DFT results

| Compound | Space group | Method | Result |
|---|---|---|---|
| Sn3FeY3 | C2/m, monoclinic | r2SCAN meta-GGA | net magnetic moment 0.00 μB/atom |
| ScMgRbF6 | Imma, orthorhombic | HSE06 hybrid DFT | calculated band gap 8.30 eV |
| Cr2NbB4 | Immm, orthorhombic | r2SCAN meta-GGA | mean Bader basin volume (Nb) 10.7 Å³; mean Bader basin volume (Cr) 9.4 Å³; mean Bader basin volume (B) 8.4 Å³ |
| ScAgBaF6 | P-31c, trigonal | r2SCAN meta-GGA | mean Bader charge (Ag) 0.78 e; mean Bader charge (Ba) 1.77 e; mean Bader charge (Sc) 2.25 e; mean Bader charge (F) -0.80 e |
| NbBa3O6 | P1, triclinic | r2SCAN meta-GGA | magnetisation 0.067 T |
| Ag3Cl2F | Cmc2_1, orthorhombic | r2SCAN meta-GGA | formation energy -0.80 eV/atom |
| C17H13N3O | P-1 | HSE06 hybrid DFT | calculated band gap 3.15 eV |
| C11H9BrN2O2 | P-1, triclinic | HSE06 hybrid DFT | calculated least direct gap 3.93 eV; calculated band gap with spin-orbit coupling 3.89 eV |